First-principles data

Formula; Space group; System; Functional; Remark; Highest phonon wavenumber at q = 0 (without LO–TO splitting) [cm⁻¹]; experiment
Ir2Cu2Pt; C2/m; -; LDA; without LO-TO splitting; 260; -
CrNi5; P-62m; -; r²SCAN; without LO-TO splitting; 291; -
scheelite WCaO4; -; ε = +3% along [001], all other strain components zero; r²SCAN; without LO-TO splitting; 921; unstrained WCaO4 (scheelite, I41/a): highest zone-centre phonon = 912 cm⁻¹ (single crystal, Raman, Ag mode)
HgB2C8As8; P-3m1; -; HSE06+D3(BJ); without LO-TO splitting; 1333; -
TiMnF6; Fm-3m; ε = +2% along [111], all other strain components zero; r²SCAN; without LO-TO splitting; 626; -
Pt2Ta; Cmcm; shear strain of +4.5% between the [001] and [100] directions; PBEsol; without LO-TO splitting; 181; -
Pb3HgSe3Te; R3m; at p = 8 GPa; optPBE-vdW; without LO-TO splitting; 155; -
In5Sb3S3; Pmm2; in the In5Sb3Se3 lattice; PBEsol; without LO-TO splitting; 354; -
RaTiO3; Pm-3m; -; r²SCAN; without LO-TO splitting; 449; -
Ga5PtZr; P4/mmm; -; PET-OMat-S (machine-learned potential); without LO-TO splitting; 219; -
Zr2CaSeO8; Cmmm; -; HSE06; without LO-TO splitting; 814; -
Ga2CuLiSe2S2; C2; biaxially strained by +2.4% in the (010) plane; PBEsol; without LO-TO splitting; 383; -
NiWTi2; P4/mmm; -; LDA; without LO-TO splitting; 316; -
ordered InP0.2Sb0.8; R3m; biaxially strained by +1.5% in the (0001) plane; MACE-MPA-0 (machine-learned potential); without LO-TO splitting; 273; -
La2AsTe; R-3m; biaxially strained by +0.5% in the (11-20) plane; PET-OMat-S (machine-learned potential); without LO-TO splitting; 166; -
PdSc; Pm-3m; -; PET-OMAD-S (machine-learned potential); without LO-TO splitting; 168; -
TiFeNiAl; F-43m; -; PET-OMat-S (machine-learned potential); without LO-TO splitting; 330; -
AlHg2; P2_1/m; in the Ag2Al lattice; PET-OMAD-S (machine-learned potential); without LO-TO splitting; 375; -
ordered Al1.5Ga0.5O3; Pc; +1% axial strain in the [010] direction; r²SCAN; without LO-TO splitting; 781; -
SbAlPAs; Cc; -; PBEsol; without LO-TO splitting; 375; -
ordered Hg0.4Cd0.6S0.8Se0.2; R3m; biaxially strained by +1% in the (0001) plane; r²SCAN; without LO-TO splitting; 286; -
TaAlBa2O6; Fm-3m; -; r²SCAN; without LO-TO splitting; 782; -
MgCd2SeTe2; Imm2; -; LDA; without LO-TO splitting; 270; -
MnP-type PtSi; -; -2% axial strain in the [001] direction; r²SCAN; without LO-TO splitting; 417; -